At the r2SCAN level, Hf4Ni3 (P6/mmm) shows a C33 of 237.3 GPa, a C44 of 44.90 GPa, a polycrystalline Poisson's ratio ν (Hill average) of 0.308, a longitudinal wave speed cL in a polycrystal of 4.279 km/s, a transverse acoustic velocity vT in polycrystalline form of 2.253 km/s and a θD^el of 296.2 K.

At the r²SCAN+rVV10 level, Si2C3 (Imm2) shows a maximum first-shell bond length around carbon of 1.795 angstrom.

At the PBEsol+U level, KZnN3O6 (R3) (remark: doubtful) shows a direction-averaged hole mass mh (harmonic mean) of 1.594 m0.

According to PBEsol, WSn2 (Fddd) has a formation energy from the elements of 0.14 eV atom⁻¹.

At the HSE06 level, SrMg3PbN4 (P1) (46% unlike-species pairs, P1 ordering) shows a theoretical density of 5.359 g/cm3, a mean NN distance of 2.149 angstrom, a lattice constant a of 6.271 angstrom, a cell length b of 6.477 angstrom and a lattice parameter c of 6.977 angstrom.

According to r2SCAN, Mg2ZnHgSSe3 (Pm) (at 4 gigapascals) has an electron effective mass of 0.15 m0.

According to PBEsol, In4GaN4As (I-4m2) has a θD^el of 284.4 K.

According to PBEsol, U2Ni3Al (P6_3/mmc) has an atomic volume of 14.6 Å³ per atom.